{"compound": "orthorhombic Te2SO7", "space_group": "#31", "method": "r2SCAN+rVV10", "exfoliation energy [meV/Å²]": 45.6}
{"compound": "orthorhombic manganese dibromide (MnBr2)", "space_group": "#58", "method": "r2SCAN+U", "formation energy [eV/atom]": -1.23, "lab value": "MnBr2 (P-3m1): formation enthalpy = -92 kcal/mol (298 K, from Mn(s) and liquid Br2, evaluated from literature data)"}
{"compound": "tetragonal Ti3Ga4", "space_group": "#139", "method": "GGA-PBEsol", "formation energy [eV/atom]": -0.46}
{"compound": "trigonal cesium trichlorocuprate(II) (CsCuCl3)", "space_group": "#147", "method": "r2SCAN+rVV10", "density [g/cm³]": 2.46, "cohesive energy [eV/atom]": 3.15}